DFT results

compound; space group; theory; result
Ir6 Ru1 Zn1; P4/mmm; r2SCAN; "DOS at E_F with SOC 0.73 per eV per atom; E_coh (SOC) 5.80 eV atom⁻¹"
Al1 Au4 Ca1; Cmcm; r2SCAN; DOS at E_F with SOC 0.28 per eV per atom
Au4 Ir1 Sc5; P4/mmm; r2SCAN; DOS at E_F with SOC 0.63 per eV per atom
Ir9 Zn1 Zr2; P4/mmm; r2SCAN; "DOS at E_F with SOC 0.86 per eV per atom; E_coh (SOC) 6.36 eV atom⁻¹"
Y6Bi3SbTe2; C2/m; r2SCAN+rVV10; DOS at E_F with SOC 0.31 per eV per atom
AuPb3; I-42m; r2SCAN; DOS at E_F with SOC 0.45 per eV per atom
Al1 Hf3 Sb2 Zr3; P-62m; r2SCAN; DOS at E_F with SOC 0.31 per eV per atom
Ba3 La1 N6 Pa2; C2/m; r2SCAN; DOS at E_F with SOC 0.24 per eV per atom
Ag1 Pd6 W1; P4/mmm; r2SCAN; DOS at E_F with SOC 0.33 per eV per atom
Au1 Bi2 Cu1 Mg2; Pm; r2SCAN; DOS at E_F with SOC 0.17 per eV per atom
Cu2 In1 Pt6; P42/mnm; r2SCAN; DOS at E_F with SOC 0.51 per eV per atom
Al2 Au1 Hf2; P4/mbm; r2SCAN; DOS at E_F with SOC 0.24 per eV per atom